{"formula": "normal spinel magnesium aluminate", "case": "Al-site Nb (Nb_{Al})", "xc": "DD-RSH-CAM", "shortest Nb–O bond length, q = +2 [angstrom]": 1.96, "displacement of Nb from the lattice site in charge state +2 [angstrom]": 0.00, "shortest Nb–O bond length, q = +1 [angstrom]": 2.00, "displacement of Nb from the lattice site in charge state +1 [angstrom]": 0.00, "shortest Nb–O bond length, q = 0 [angstrom]": 2.08, "displacement of Nb from the lattice site in charge state 0 [angstrom]": 0.00}
{"formula": "rhombohedral barium titanate", "case": "Ti-site Nb (Nb_{Ti})", "xc": "HSE06 hybrid DFT", "shortest Nb–O bond length, q = +1 [angstrom]": 1.91, "displacement of Nb from the lattice site in charge state +1 [angstrom]": 0.11, "shortest Nb–O bond length, q = 0 [angstrom]": 1.92, "displacement of Nb from the lattice site in charge state 0 [angstrom]": 0.12}